Simulation summary

We ran DD-r2SCANH with spin-orbit coupling on InGeS3 (P-31m) and found that its theoretical E_gap is 2.3 eV.
We ran DD-r2SCANH with spin-orbit coupling on rubidium hexafluorohafnate(IV) (P-3m1) and found that its theoretical E_gap is 13.1 eV.
When MnZnTeO6 (P-31c) is calculated with HSE, the theoretical E_gap is 3.9 eV.
When the zinc beryllium oxide ZnBeO2 (Pna21) is calculated with DD-RSH-CAM with spin-orbit coupling, the theoretical E_gap is 6.6 eV.
We ran HSE on ThGeN (P21/m) and found that its theoretical E_gap is 0.0 eV.
When CGGG garnet is calculated with HSE, the theoretical E_gap is 5.1 eV.
We ran rev-vdW-DF2 on rhombohedral tetraaluminium tricarbide (R-3m) and found that its theoretical E_gap is 1.4 eV. In the lab, it shows a band gap of 3.0 eV (approximate value).
We ran HSE on Hg6Tl2Te (C2/c) and found that its theoretical E_gap is 0.1 eV.
When ordered Ge0.25Si0.75 (P-4m2) is calculated with HSE, the theoretical E_gap is 0.9 eV.
When Tm2GeI2 (R-3m) is calculated with HSE (remark: 4f levels left out), the theoretical E_gap is 0.5 eV.
We ran HSE on the titanium aluminum bismuth antimonide TiAl31Bi16Sb16 (C2) and found that its theoretical E_gap is 1.3 eV.
When TbAgIn2 intermetallic (Cmcm) is calculated with r²SCAN (remark: 4f levels left out), the theoretical E_gap is 0.0 eV.